{"formula": "NiGe", "case": "film with its surfaces parallel to the (100) planes, ~8 Å thick, outermost Ge replaced by Si", "xc": "DFT (PBEsol)", "work function [eV]": 4.8}